Simulation summary

LaZrIn2 [Pmmm] by r2SCAN => net spin moment 0.07 μB per atom
Y8SiTe4S3 [R-3m] by r²SCAN+rVV10 => ε2^inter(3 eV) 5.8, ε2^inter(5 eV) 7.9